DFT results

crystal, space group, system, theory, surface energy σ [J/m²]
BaMgSi, P4/nmm, "(1 0 0) slab, half a plane of BaMgSi termination above BaMgSi", DFT-r2SCAN, 0.93
triclinic zinc molybdenum oxide, -, "(0 1 -1) slab, O termination above 2 O", DFT-r2SCAN, 0.32
MgZr2Ag, P4mm, "(1 0 0) slab, half a plane of ZrAg termination above MgZr", DFT-r2SCAN, 1.60
Ca2ZrSi4O12, P21/m, "(0 1 0) slab, half a plane of CaZr termination above 2 O", DFT-r2SCAN, 1.58
CrB-type scandium monosilicide, -, "(1 1 0) slab, Sc termination above Si", DFT-r2SCAN, 1.93
half-Heusler HfRhSb, -, "(1 1 0) slab, HfRhSb termination above HfRhSb", DFT-r2SCAN, 1.74
C15 YFe2, -, "(1 1 1) slab, half a plane of Fe termination above Y", DFT-r2SCAN, 1.48
Sr3Sc2O6, I4/mmm, "(1 0 1) slab, ScO termination above O", DFT-r2SCAN, 0.85
Cr4Al11, P-1, "(0 0 1) slab, Cr termination above Al", DFT-r2SCAN, 1.37
Bi6TeO12, R-3, "(11-20) surface, ending in Bi over O and O", DFT-r2SCAN, 0.28
Ga2SnSe4, Cccm, "(0 0 1) slab, half a plane of Sn termination above Se", r2SCAN+rVV10, 0.28
ScGaO3, P63cm, "(10-10) slab, O termination above ScGaO, O and ScGaO3", DFT-r2SCAN, 1.36
Ti2ON, P4/mmm, "(1 0 0) slab, half a plane of TiO termination above TiN", DFT-r2SCAN, 2.00
MgNbF6, C2/m, "(1 0 0) slab, half a plane of F termination above 2 F and MgNb", DFT-r2SCAN, 0.32
La2PtAl6Si4, R-3m, "(10-11) slab, La termination above Al", DFT-r2SCAN, 1.23
BaMg2Bi2, P-3m1, "(0001) slab, Mg termination above Bi", r2SCAN+rVV10, 0.63
PbAlO(BO3), Pnma, "(001) surface, ending in O over Pb, B, 2 O, O and 2 Al", DFT-r2SCAN, 1.16
Ba2TiOF6, Cc, "(0 1 0) slab, F termination above BaF", DFT-r2SCAN, 0.48
BaRhIrO6, P312, "(0001) surface, ending in half a plane of Ba over 3 O", DFT-r2SCAN, 0.73
double perovskite Sr2LuIrO6, -, "(0 1 0) slab, O termination above O and Sr", DFT-r2SCAN, 1.47
alpha-potassium hydrogen fluoride, I4/mcm, "(1 0 0) slab, F termination above KH", DFT-r2SCAN, 0.28
Y2Co, C2/m, "(2 0 -1) slab, Y termination above Y and Co", DFT-r2SCAN, 0.73
Ba3MnSb2O9, C2/c, "(001) surface, ending in half a plane of Mn over O", r2SCAN+U, 1.01
La3Ru4Sn13, Pm-3n, "(110) surface, ending in half a plane of Ru2Sn over 3 Sn", DFT-r2SCAN, 0.95
Y2AlSi2, Immm, "(121) surface, ending in Y over Si", DFT-r2SCAN, 1.19
chalcopyrite CuBSe2, I-42d, "(102) surface, ending in Se over Cu2B2Se2", DFT-r2SCAN, 0.38
scheelite-type sodium rhenate(VII), -, "(1 0 1) slab, O termination above O, Re and O", DFT-r2SCAN, 0.31
Ir3Ge, I4/mcm, "(1 1 0) slab, half a plane of Ir termination above Ir", DFT-r2SCAN, 2.62
Ba2MnB6O12, R-3, "(01-15) surface, ending in O over O, O and B", r2SCAN+U, 0.43
gadolinium ditelluride, P4/nmm, "(1 0 0) slab, half a plane of GdTe2 termination above GdTe2", r2SCAN+rVV10, 0.70
barium hypomanganate, R-3m, "(10-11) slab, half a plane of Ba termination above Ba and O", r2SCAN+U, 0.66
BaCu2Te2, Pnma, "(0 0 1) slab, CuTe termination above Cu", r2SCAN+rVV10, 0.64